{"compound": "wurtzite AlN", "space_group": "No. 186", "system": "vacancy-Ge pair (Vac_Al–Ge_Al), charge +1, spin 3/2, about Cs symmetry, nucleus: Al with 4 N at 1.87 to 1.89 Å, 1.88 Å from the atom with the most spin, mean of 2 alike", "method": "r²SCAN on HSE06 geometries", "remark": "the isotropic part lacks core polarization", "²⁷Al isotropic hyperfine coupling constant [MHz]": -9.60, "axial part b of the aluminum-27 hyperfine interaction (A∥ = A_iso + 2b) [MHz]": 0.30}
{"compound": "α-Al2O3", "space_group": "R-3c", "system": "Re on Al's site, charge +2, spin 1, about C1 symmetry, nucleus: Al with 6 O at 1.84 to 1.96 Å, 3.33 Å from the atom with the most spin, the lower in axial coupling's size of 2 such", "method": "PBEsol on HSE06 geometries", "remark": "the isotropic part lacks core polarization", "²⁷Al isotropic hyperfine coupling constant [MHz]": 9.05, "axial part b of the aluminum-27 hyperfine interaction (A∥ = A_iso + 2b) [MHz]": 1.08}